First-principles data

PBEsol ΔSCF on r²SCAN+rVV10 geometries gives a surface Si atom (bonded to 3 Si and 2 Ti, and to O of the adsorbate; 0.6 Å above the adsorbate-free surface's top heavy atom) beside intact adsorbed RuO4 on bare C54-TiSi2(001) (coverage 0.64 per nm²) (remark: its lab check passed, but had no case like this; the thin slab distorts; the surface is metastable, as it has a lower form; partly dissociated, with a bond stretched by over 18%; at best metastable, as a reacted form is lower; a bond of the surface opens) a core-level Si 2p3/2 binding energy (from the Fermi level, calibrated to one measured line) of 100.00 eV and a core-level Si 2p3/2 binding-energy shift (relative to the substrate's own line) of 0.85 eV.
r2SCAN gives a Ga atom (with a share of the trapped electrons; neighbours O at 1.89, 1.90 and 1.93 Å; nearest metal Zn at 2.42 Å; 3.73 Å from the defect) at interstitial H (charge -1; as a hydroxyl; nearest metals Zn at 2.4 Å, Zn at 2.6 Å, In at 2.8 Å, Zn at 3.2 Å and In at 3.3 Å) in low-density amorphous InGaZnO4 (5.53 g/cm³) (remark: such values missed their lab check; a learned potential made the glass; metals trap two of the electrons, and in HSE06 such forms are almost never as stable as charge +1) a quadrupole coupling C_Q of ⁷¹Ga of -22.4 MHz and a field-gradient asymmetry η of 0.20.
rev-vdW-DF2 predicts that Mo(N(CH3)2)2 adsorbed on Si-terminated tetragonal MoSi2(112) has a shortest bond from adsorbate Mo to surface Si of 2.47 Å, a shortest bond from adsorbate Mo to surface Mo of 3.22 Å, a shortest bond from adsorbate N to surface Si of 1.85 Å, a longest Mo-N bond length within the adsorbate of 2.35 Å and a C-N bond length within the adsorbate of 1.47 Å.
rev-vdW-DF2 predicts that adsorbed layer of O atoms on N/Ti-terminated TiN(100) (1.07 nm² surface supercell) (remark: not checked against measurements) has a mean formation energy per adsorbate (0.9 per nm², against O2(g)) of -3.04 eV, a mean formation energy per adsorbate (3.7 per nm², against O2(g)) of -2.79 eV and a mean formation energy per adsorbate (5.6 per nm², against O2(g)) of -2.56 eV.
harmonic transition-state theory on r²SCAN+rVV10//rev-vdW-DF2 predicts that the reaction Mo(NH)* → Mo* + NH* on Mo/N-terminated β-Mo2N(001) (remark: the same calculation in rev-vdW-DF2 missed its lab check on barriers; the saddle has no imaginary mode on a rigid slab; the barrier may be too low, as DFT didn't follow the whole path) has a log10 of the backward rate constant in s⁻¹ (300 °C, per site at unit coverages) of 6.8.
ωB97M-V/SMD//B3LYP-D4 with no outer waters gives the [FeF2(H2O)4]⁺ cation in water (high-spin octahedral, S = 5/2) a Wiberg bond order from Fe to F of 0.47, a lowest Wiberg bond order from Fe to water of 0.18 and a highest Wiberg bond order from Fe to water of 0.21.
r²SCAN + Boltzmann transport with a constant mean free path gives YRh3 (space group P63/mmc) (r2SCAN structure) (remark: not checked against measurements) a transverse orbital magnetoresistance Δρ/ρ (averaged over three axes, with field times mean free path at 100 T nm) of 3.7 %, a transverse orbital magnetoresistance Δρ/ρ (averaged over three axes, with field times mean free path at 1000 T nm) of 66 %, a longitudinal orbital magnetoresistance Δρ/ρ (averaged over three axes, with field times mean free path at 100 T nm) of 1.5 % and a longitudinal orbital magnetoresistance Δρ/ρ (averaged over three axes, with field times mean free path at 1000 T nm) of 16 %.
G0W0 from r²SCAN + r²SCAN relaxation energies predicts that tin incorporated on the yttrium sublattice in YAG (YAG) (space group Ia-3d) (remark: the host's gap may be too narrow; not converged with the cell's size; not checked against measurements) has a transition level above valence band (+1/-1) of 4.30 eV.
HSE06 predicts that a Si monovacancy near the interface between HfO2 and Si(001) (on the Si side, 4.6 Å from interface 1 (HfO2 on the top (001) face of Si), site with 4 Si nearest neighbors) (remark: one site in one model; shallow levels aren't counted; the defect moves or rebonds away from this site) has a stable charge with the Fermi level at the VBM of Si of 0.00 e and a stable charge with the Fermi level at the CBM of Si of -1 e.
rev-vdW-DF2//r²SCAN+rVV10 predicts that the reaction Cl* + H* → HCl(g) (recombinative desorption) at neighbouring atoms of two dimers in one row (Si-Cl and Si-H) on H-passivated Si(001)-2×1, except at the reaction site, with a single P atom in the closest non-bonded top-layer site of the same type (no H bonded to P, surface unit cell of 2.36 nm²) (remark: not checked against measurements) has a reaction energy (to the separated products) of 3.08 eV, a reaction energy (to the adsorbed products, before desorption) of 2.88 eV and a desorption energy of the gaseous product of 0.20 eV.
rev-vdW-DF2 predicts that tungsten replacing one silicon atom in the topmost atomic plane of the nickel/silicon-terminated (111) surface of NiSi (axes chosen so that b < a < c) (remark: a whole plane shifted sideways, so it may depend on the slab's size) has a height of W above the clean surface's top atoms of -0.17 Å, a displacement of W from the lattice site of 0.55 Å, a distance from W to the nearest Ni of 2.36 Å, a distance from W to the nearest Si of 2.52 Å, a Bader charge of W of 0.46 e and a largest displacement of a host atom of 0.78 Å.
HSE06 predicts that Si on Al's site next to a vacancy of Al in wurtzite AlN (space group P63mc) (in its lowest form at each charge) (remark: not checked against measurements) has a transition level above valence band (-1/-2) of 2.47 eV, a pressure coefficient of the transition level's height above the valence band (-1/-2) of 5 meV/GPa and a pressure coefficient of the transition level's depth below the conduction band (-1/-2) of 38 meV/GPa.
r²SCAN+rVV10 predicts that AlCl3 adsorption on chlorinated rutile-phase TiO2(110) (2.6 Cl_t and 2.6 Cl_br per nm²) (molecularly adsorbed at 0.87 per nm²) has a shortest bond from adsorbate Cl to surface Ti of 2.57 Å, a shortest bond from adsorbate Al to surface O of 1.83 Å and a largest change in Al-Cl bond length on adsorption of 0.192 Å.
PBEsol gives a perovskite cell of 8 SrTiO3 units with 6 of its strontium atoms replaced by barium (one quasi-random cell, stress-free, space group Cm, pseudocubic axes a ≤ b ≤ c, single domain at 0 K and fixed strain) (remark: the same calculation in r2SCAN+rVV10 missed its lab check; functionals disagree over twofold along one direction; the cell is polar, so this may be a frozen ferroelectric's response; omits the quantum motion that keeps real SrTiO3 non-polar) a mean static permittivity of 77.6, a static permittivity along a of 86.0, a static permittivity along b of 73.4 and a static permittivity along c of 73.4.
r²SCAN ΔSCF on r²SCAN+rVV10 geometries predicts that a surface O atom (bonded to H and Si, and to Si of the adsorbate; 0.5 Å below the adsorbate-free surface's top heavy atom) beside intact adsorbed SiH2 on OH-terminated amorphous SiO2 (4.1 OH nm⁻²) (at a coverage of 0.69/nm²) (remark: its lab check passed, but had no case like this; one small patch, and a learned potential made the glass; the surface is metastable, as it has a lower form; at best metastable, as a reacted form is lower) has a core-level O 1s binding energy (from the vacuum level of the adsorbate-free surface, calibrated to one measured line) of 540.29 eV, a core-level O 1s binding-energy shift (relative to the substrate's own line) of 2.08 eV, an initial-state part of the O 1s shift (relative to the substrate's own line) of 1.74 eV and a final-state (screening) part of the O 1s shift (relative to the substrate's own line) of 0.34 eV.
rev-vdW-DF2 gives Rh(PF3)2_ads on rhodium (111) a shortest bond from adsorbate Rh to surface Rh of 2.57 Å, a Rh-P bond length within the adsorbate of 2.18 Å and a longest F-P bond length within the adsorbate of 1.59 Å.
r2SCAN gives an O atom (bonded to 1 In and 3 Zn; 3.01 Å from the defect) at an O vacancy (charge 0; the missing O was bonded to 2 In and 1 Zn; nearest metals Zn at 1.6 Å, In at 1.9 Å, In at 2.3 Å, Zn at 2.7 Å and Zn at 3.1 Å) in amorphous ternary oxide containing indium and zinc in a mole ratio of 1 to 3 (remark: such values missed their lab check; a learned potential made the glass; it may ionize in a larger cell; the sign means little, as η is near 1) a quadrupole coupling C_Q of ¹⁷O of -2.11 MHz and a field-gradient asymmetry η of 0.99.
r²SCAN+rVV10 predicts that the reaction Si-O + H2O → Si-OH + H-O of one molecule with one Si-O bond in amorphous Si-O-C network in which 9% of the atoms are C and none are H (model stoichiometry Si42C10O64) (averaged over 3 representative bonds) (remark: this method missed its lab check on reaction energies; the glass is a bond-switching model; at some sites the attacked bond doesn't fully break) has a reaction energy (from the free gas and the empty glass, negative if favourable) of 0.40 eV.
harmonic transition-state theory on RPBE//rev-vdW-DF2 predicts that the surface reaction CH3N(C)CH2C(CH2)O_ads → CH3N(C)CH2C(CH)O_ads + H_ads on single-crystal Ni(111) has a log10 of the forward rate constant in s⁻¹ (200 °C) of 6.8, a log10 of the forward rate constant in s⁻¹ (300 °C) of 7.9, a log10 of the forward rate constant in s⁻¹ (400 °C) of 8.7 and a log10 of the backward rate constant in s⁻¹ (300 °C, per site at unit coverages) of 8.3.
PBEsol gives gold atoms randomly occupying aluminum lattice sites in AlAu (space group P21/m) (6.0 defects per 100 lattice sites, i.e. 12% of the Al sublattice) (remark: the perfect host distorts too; a cell changed shape, which a film might not allow) a density of states at the Fermi level of 0.22 states/(eV atom).
r²SCAN+rVV10 gives the reaction Mo(C6H6)2 → Mo(C6H6)* + C6H6 on amorphous Si3N4 with 4.3 NH2 and 4.3 NH per nm² (1.16 nm² cell) (remark: its edge-sharing tetrahedra may be unusually reactive; one patch of a glass that a learned potential made; the slab has a lower form) a length of the new Mo-N bond in the product of 2.41 Å.
RPBE//rev-vdW-DF2 predicts that a (11-22) slab of vanadium disilicide (space group P6222) (outer planes as cut: VSi2/VSi2/VSi/Si at depths of 0.0/0.3/0.6/0.7 Å) (remark: not checked against measurements) has a surface energy of 1.97 J/m².
transition-state theory on HSE06-D3(BJ)//r²SCAN+rVV10 gives the reaction Ru(EtCp)(NC4H4) → C11H12NRu* + H* (by C-H scission; Ru(EtCp)(NC4H4) = (ethylcyclopentadienyl)(pyrrolyl)ruthenium) on OH-covered Cu2O(100) (5.6 bridging OH per nm²), a model for native Cu oxide (surface cell area 1.43 nm², p = 10 Pa) (remark: r2SCAN+rVV10 missed its lab check on sticking probabilities; with estimated vibrations) a log10 of the rate constant of the reaction from the adsorbed state in s⁻¹ (250 °C) of -3.1.
LAK on r²SCAN geometries predicts that SiGe (F-43m) with Ga on 3.7% of the Ge sites (8.7×10²⁰ cm⁻³) (ordered alloy, periodic array of neutral dopants, at the undoped r2SCAN lattice, no spin-orbit coupling) (remark: the same calculation in HSE06 missed its lab check) has a computed change in the band gap (undoped host with as many holes in jellium) of 0.018 eV, an optical effective mass (undoped host with as many holes in jellium) of 0.343 m_e and a unscreened plasma energy (undoped host with as many holes in jellium) of 1.87 eV.